Computed values

Q: What does PBEsol, with HSE06's band energies give for KSmTe2 in R-3m (carriers: both)?
A: The n-type density-of-states effective mass from HSE06 bands is 1.27 m_0, the mobility of holes along the most favourable axis, computed using full matrix elements is 50 cm²/Vs, the in-plane hole mobility (ab plane of a tetragonal, trigonal or hexagonal crystal) is 50 cm²/Vs, the c-axis hole mobility (tetragonal, trigonal or hexagonal crystal) is 18 cm²/Vs, the weighted hole mobility μ(m*_DOS/me)^(3/2) is 38 cm²/Vs and the momentum scattering time of holes is 12 fs.